formula; symmetry; case; functional; remark; result
Ti2Fe4SnSb; No. 166; double counting: fixed, kelvin: 600; PBEsol+DMFT at 600 K with a fixed double counting, paramagnetic; -; "paramagnet's gap by DMFT 0.0 eV; mass enhancement by DMFT 2.1; electronic heat capacity coefficient γ by DMFT, per formula unit 48.5 mJ/(mol K²); paramagnet's largest lasting local moment along one axis by DMFT 0.6 μB; largest instantaneous local moment along one axis by DMFT 1.77 μB"
Nb3Mn3C; No. 109; -; r²SCAN; -; "largest atomic moment 3.36 μB; magnetisation 0.26 T; size of the spin polarisation at Fermi level 11 %; lead of parallel spins over the best other order -135 meV per magnetic atom"
MgIr2Se4; No. 227; -; HSE; -; calculated band gap 1.8 eV
NaCrTi2O6; No. 65; -; r²SCAN+U; -; volume 11 Å³ per atom
Be2TiN2; No. 194; -; GGA-PBE; -; calculated least direct gap 1.14 eV
Mg2SiS4; No. 121; -; DD-RSH-CAM; -; calculated excess of the least direct gap over the band gap by DD-RSH-CAM 0.29 eV
Cs2MnF5; No. 107; -; r²SCAN+U; the magnetic order is undecided; net magnetic moment 0.5 μB per atom
ZrCr2B6; P6/mmm; -; r²SCAN; -; formation energy -0.5 eV per atom
CoTiNbO6; R3; no spin; r²SCAN+U; -; density 4.92 g/cm³
zinc metasilicate ilmenite; -; -; HSE; -; net magnetic moment 0.0 μB per atom
Rb3IO5; No. 63; -; r²SCAN; -; formation energy -1.2 eV per atom
Sr2Os2O7; No. 44; -; r²SCAN; -; "density 7.67 g/cm³; energy above competing phases -5 meV/atom; cohesive energy 5.60 eV/atom"
sulvanite Cu3NbTe4; No. 215; -; r²SCAN; -; volume 27 Å³ per atom
TlCoF6; No. 225; -; HSE; -; volume 17 Å³ per atom
MnSbO2Cl; No. 14; -; r²SCAN; -; formation energy -1.6 eV per atom
K2Tl4(CO3)3; Cm; -; HSE; -; calculated band gap 4.4 eV